First-principles data

| crystal | system | theory | remark | result |
|---|---|---|---|---|
| a-SiO<sub>2</sub> functionalized with OH at 4.1 groups/nm² | S atom (in C2H5S; bonded to C, and to Si of the surface) of the adsorbed product of the step OH* + EtSH → SEt* + H2O, coverage 0.69 per nm² | r2SCAN ΔSCF on r2SCAN+rVV10 geometries | its lab check passed, but had no case like this; one small patch, and a learned potential made the glass; the surface is metastable, as it has a lower form; the product may have lower forms | S 2p3/2 XPS binding energy referred to the vacuum level of the surface before adsorption and calibrated to a single measured peak 168.36 eV |
| bare TiN(100) | S atom (bonded to 2 H, and to Ti of the surface) of intact adsorbed H2S, coverage 0.86 per nm² | PBEsol ΔSCF on r2SCAN+rVV10 geometries | its lab check passed, but had no case like this | E<sub>B</sub>(S 2p3/2) (E<sub>F</sub> = 0, calibrated to one experimental line) 164.57 eV |
| bare β-Si3N4(0001) | S atom (bonded to H and C, and to Si of the surface) of intact adsorbed EtSH, coverage 0.67 per nm² | HSE06 ΔSCF on r2SCAN+rVV10 geometries | its lab check passed, but had no case like this; the surface is metastable, as it has a lower form; at best metastable, as a reacted form is lower | S 2p3/2 XPS binding energy referred to the vacuum level of the surface before adsorption and calibrated to a single measured peak 170.37 eV |
| bare cubic TaN(100), distorted | S atom (in F2S; bonded to 2 F, and to Ta of the surface) of reacted SF6 (split into F2S (on Ta) and 4 × F (on Ta)), coverage 0.65 per nm² | PBEsol ΔSCF on r2SCAN+rVV10 geometries | its lab check passed, but had no case like this; the thin slab distorts; the surface is metastable, as it has a lower form; the slab is probably too thin, so it may be 0.4 eV off; other products may be lower | E<sub>B</sub>(S 2p3/2) (E<sub>F</sub> = 0, calibrated to one experimental line) 165.35 eV |
| bare NiSi(010), in the setting Pnma, whose b is the shortest axis | S atom (bonded to 2 C, and to Si of the surface) of intact adsorbed thiophene, coverage 0.89 per nm² | RPBE ΔSCF on r2SCAN+rVV10 geometries | its lab check passed, but had no case like this; the thin slab distorts; the surface is metastable, as it has a lower form | E<sub>B</sub>(S 2p3/2) (E<sub>F</sub> = 0, calibrated to one experimental line) 163.61 eV |
| clean (110) surface of tungsten | S atom (bonded to H and C, and to 2 W of the surface) of intact adsorbed HexSH, coverage 0.88 per nm² | PBEsol ΔSCF on r2SCAN+rVV10 geometries | its lab check passed, but had no case like this; at best metastable, as a reacted form is lower | E<sub>B</sub>(S 2p3/2) (E<sub>F</sub> = 0, calibrated to one experimental line) 164.08 eV |
| Mo(110) with one threefold-site O atom per two top-layer Mo atoms (2×1 periodicity) | S atom (bonded to H and C, and to Mo of the surface; donating an H bond to O) of intact adsorbed MeSH, coverage 0.89 per nm² | RPBE ΔSCF on r2SCAN+rVV10 geometries | its lab check passed, but had no case like this; at best metastable, as a reacted form is lower | E<sub>B</sub>(S 2p3/2) (E<sub>F</sub> = 0, calibrated to one experimental line) 163.79 eV |
| clean (-111) face of HfO<sub>2</sub> in the monoclinic phase | S atom (bonded to H and C, and to Hf of the surface; donating an H bond to O) of intact adsorbed EtSH, coverage 0.76 per nm² | HSE06 ΔSCF on r2SCAN+rVV10 geometries | its lab check passed, but had no case like this; at best metastable, as a reacted form is lower | S 2p3/2 XPS binding energy referred to the vacuum level of the surface before adsorption and calibrated to a single measured peak 168.45 eV |
| clean (111) surface of rhodium | S atom (bonded to 2 O, and to 2 Rh of the surface) of intact adsorbed SO2, coverage 1.01 per nm² | r2SCAN ΔSCF on r2SCAN+rVV10 geometries | - | E<sub>B</sub>(S 2p3/2) (E<sub>F</sub> = 0, calibrated to one experimental line) 164.99 eV |
| pristine RuAl(110) | S atom (in C4H9S; bonded to C, and to 2 Ru of the surface) of reacted BuSH (split into C4H9S (on Ru) and H (on Ru)), coverage 1.00 per nm² | r2SCAN ΔSCF on r2SCAN+rVV10 geometries | its lab check passed, but had no case like this; other products may be lower | E<sub>B</sub>(S 2p3/2) (E<sub>F</sub> = 0, calibrated to one experimental line) 162.27 eV |
| h-BN on monolayer MoS2 | mean line of the regular S atoms inside the monolayer MoS2 in a stack | r2SCAN ΔSCF on HSE06+D3(BJ) geometries | one small model of the interface | core-level S 2p3/2 binding energy (from the valence band maximum of monolayer MoS2, calibrated to one measured line) 161.03 eV |
| gaseous carbonyl sulfide (COS) | S atom (bonded to C), isolated molecule | HSE06 ΔSCF on r2SCAN+rVV10 geometries | - | vacuum-referenced S 2p3/2 core-level binding energy calibrated against one experimental peak 170.67 eV; ΔE<sub>B</sub>(S 2p3/2) relative to S bound to 2 H in H<sub>2</sub>S(g) 0.47 eV |